Calculated properties

According to HSE06 hybrid DFT, the N_O–Sr_Hf pair in ferroelectric orthorhombic HfO2 (charge 0, spin 1/2, on the O site with 3 Hf at a mean 2.10 Å, about C1 symmetry, nucleus: Hf with 6 O at 1.99 to 2.25 Å and 1 N at 2.16 Å, 2.16 Å from the atom with the most spin) (remark: the electron may be partly the host's own; the isotropic part lacks core polarization) has a principal ¹⁷⁷Hf hyperfine value (smallest in size) of -14.3 MHz, a principal ¹⁷⁷Hf hyperfine value (middle in size) of -14.5 MHz and a principal ¹⁷⁷Hf hyperfine value (largest in size) of -15.8 MHz.